Computed values

Within HSE06 on r2SCAN geometries, an In atom (bonded to 6 O; 3.65 Å from the defect) at an O vacancy (charge +2; the missing O was bonded to 3 In; nearest metals In at 2.3 Å, In at 2.4 Å, In at 2.8 Å, In at 3.6 Å and In at 3.6 Å) in amorphous In-Ga-Zn oxide (In:Ga:Zn = 4:1:1) (remark: such values missed their lab check, which had only other elements; a learned potential made the glass; includes a lasting rearrangement of the glass) is found to have a ¹¹⁵In NMR quadrupolar coupling parameter C_Q of 140 MHz.
Within PBE0-D3(BJ)/SMD//B3LYP-D4, peroxyacetic acid/HF oxidation of the Si-Si bond in the silicon cluster model SiH(SiH3)F-SiH3, in water (extra explicit H2O: 3, etchant: 1 M and preassociated, oxidation: multistep) (remark: this method missed its lab check; in ωB97M-V/SMD it lies below a neighboring minimum, so is no barrier from that side) is found to have a G_rel of the Si–O bond-forming, H-transfer transition state TS1 (25 °C, zero at separated reactants) of 37.6 kJ mol⁻¹.